[DFT (LDA)] hafnium zirconium titanium oxide (HfZrTi₂O₈) (Imm2) (remark: doubtful: it includes the strain energy of another functional's geometry): mixing energy relative to HfTiO₄ and ZrTiO₄ in the I41md structure = 0.133 meV per atom